DFT results

In3AlP4 [P-43m]
functional: DFT-r2SCAN
average QTAIM charge of In: 0.97 e
average QTAIM charge of Al: 2.17 e
average QTAIM charge of P: -1.27 e